Calculated properties

With r²SCAN on HSE06 geometries, we obtain for a Ga-on-P substitution in InP (indium phosphide) (charge +3, spin 1/2, about Cs symmetry, nucleus: In with 4 P at 2.54 to 2.59 Å, 5.72 Å from the atom with the most spin, mean of 2 alike) (remark: this charge is never the stable one; the isotropic part lacks core polarization; in a test radical the isotropic part was over 25% off the all-electron value) an isotropic hyperfine coupling constant a_iso for ¹¹⁵In of 52.5 MHz and an axial hyperfine parameter b for indium-115 (with A∥ = a + 2b) of 10.2 MHz.